Computed values

With WC, we obtain for Hf3MoC4 (space group Pm-3m) a density of states within about 0.2 eV of the Fermi level of 0.356 states/eV per atom.
With PET-OMat-S (machine-learned potential), we obtain for Hf4AuC2P (space group P-6m2) a volume of 15.9 Å³/atom.
With PET-OMAD-S (machine-learned potential), we obtain for Ba2MgCd3Ge4 (space group C222) (-0.5% biaxial strain in the (001) plane) a volume of 24.0 Å³/atom.
With PBEsol, we obtain for Cu2InGaO4 (space group P2/m) a formation energy of -1.24 eV/atom.
Calculations on Y<sub>2</sub>Sc<sub>2</sub>Se<sub>3</sub>S (space group Pm, #6) (biaxially strained by -3% in the (001) plane) with LDA yield a volume of 19.6 Å³/atom.
With r2SCAN, we obtain for Ra<sub>2</sub>LaMoO<sub>6</sub> (space group Fm-3m, #225) a volume of 16.4 Å³/atom.
With SG4, we obtain for MgZnGe<sub>2</sub>As<sub>4</sub> (space group Pc, #7) a volume of 23.4 Å³/atom.
Calculations on VCuAu<sub>2</sub> (space group I-4m2, #119) with r2SCAN (remark: not the ground state) yield a formation energy of 0.00 eV/atom.
Calculations on MnBeZn<sub>2</sub>O<sub>4</sub> (space group I-42m, #121) (-0.8% uniaxial deformation along [110]) with HSE06 yield a theoretical band gap of 2.18 eV.
Calculations on CaMgYWO<sub>6</sub> (space group Cm, #8) with r2SCAN (remark: without LO-TO splitting) yield a highest zone-center phonon of 774 cm-1.
Calculations on Rb<sub>3</sub>AlH<sub>6</sub> (space group Fm-3m, #225) with PBEsol yield a volume of 16.7 Å³/atom.
Calculations on RuCo<sub>2</sub>Ga (space group Fm-3m, #225) with r2SCAN yield a lowest optical phonon at the zone centre (negative if imaginary) of 174.5 cm⁻¹.
With LDA, we obtain for Ta<sub>8</sub>AlGaGe<sub>2</sub> (space group P422, #89) (remark: doubtful: it includes the strain energy of another functional's geometry) a formation energy of -0.27 eV/atom.
Calculations on SrInGaSnO<sub>6</sub> (space group R3, #146) (in the SrAlInSnO<sub>6</sub> lattice) with r2SCAN yield a lowest optical phonon at the zone centre (negative if imaginary) of 132.5 cm⁻¹, a mean electronic relative permittivity of 4.019, a long-wavelength refractive index (mean over directions) of 2.005 and a birefringence (extraordinary less ordinary index) of -0.026.
With HSE06, we obtain for Al<sub>5</sub>As<sub>2</sub>Sb<sub>3</sub> (space group R3m, #160) a theoretical smallest direct gap of 1.308 eV and a hole mass (harmonic mean over directions) of 0.254 m_e.
With PBEsol, we obtain for GaAlS<sub>3</sub> (space group Cc, #9) (+1% uniaxial deformation along [001]) a lowest optical phonon at the zone centre (negative if imaginary) of 73.32 cm⁻¹, a mean electronic relative permittivity of 5.667 and a long-wavelength refractive index (mean over directions) of 2.380.
Calculations on CaZr<sub>2</sub>Ir<sub>2</sub> (space group I4/mmm, #139) with PET-OMAD-S (machine-learned potential) (remark: without LO-TO splitting) yield a highest zone-center phonon of 238 cm-1.
Calculations on Nb<sub>6</sub>PtSn (space group Pm-3, #200) with r²SCAN+SOC yield a volume of 17.9 Å³/atom.
Calculations on Ni2SnSb (space group P-6m2) with PET-OMat-S (machine-learned potential) yield a volume of 17.4 Å³/atom.
Calculations on Sn<sub>2</sub>Ge<sub>4</sub>SiC (space group Fmm2, #42) (+1.6% uniaxial deformation along [001]) with HSE06 yield a lowest optical phonon at the zone centre (negative if imaginary) of 84.09 cm⁻¹.
With HSEsol+SOC, we obtain for tantalum digermanide (space group Fddd, #70) a density of states within about 0.2 eV of the Fermi level of 0.242 states/eV per atom.
Calculations on Zr2CoNi (space group P21/m) (-1% biaxial strain in the (001) plane) with PBEsol (remark: without LO-TO splitting) yield a highest zone-center phonon of 227 cm-1.
Calculations on ScInN2 (space group R-3m) (at 10 GPa) with r2SCAN yield a volume of 11.5 Å³/atom.
With PBEsol, we obtain for strontium yttrate (space group Cmcm, #63) an electron effective mass of 0.71 m_e.